1. Si: the Si(001) surface with 1 B and 4 Cl added, structure f95b41: PBEsol relative energy (starting structure = 0) 0.46 eV